r2SCAN gives monoclinic ordered CuBS0.5Se1.5 (C2) a hole conductivity effective mass (directional harmonic mean) of 0.389 mₑ.

PBEsol gives AgAl (Cmcm) (on the lattice of AgSn) a density of states within about 0.2 eV of the Fermi energy of 0.373 states/eV per atom, an average band velocity magnitude at EF of 9.825 10⁵ m/s, a direction-averaged Drude plasma frequency of 7.328 eV and a ρ × λ (directional average) of 10.46 10⁻¹⁶ Ω m².